Calculated properties

r2SCAN+rVV10 predicts that Ru(0001) grown on Sr$_{2}$NI(10-14), fit 2 (remark: this method failed a lab check: work of separation) has a work of separation of 1.37 J/m².